DFT results

Cr3Mn5 (Cmmm)
functional: r2SCAN
mean interband ε2 from 800 to 2500 nm: 23

Cl2H6MnN2 (C2/m)
functional: r2SCAN+U+rVV10 shifted to the HSE06 gap
refractive index at 589 nm (at 11° from a): 1.66
refractive index at 589 nm (along b): 1.72
refractive index at 589 nm (at 11° from c): 1.74